Q: What does r²SCAN give for AgTaWO6 (silver tantalum tungsten oxide) (space group #163)?
A: The enthalpy of formation is -2.2 eV atom⁻¹.

Task: estimate the r2SCAN+rVV10 result for Na2YbCdSb2 (sodium ytterbium cadmium antimonide) (space group #26).
Answer: enthalpy of formation -0.7 eV atom⁻¹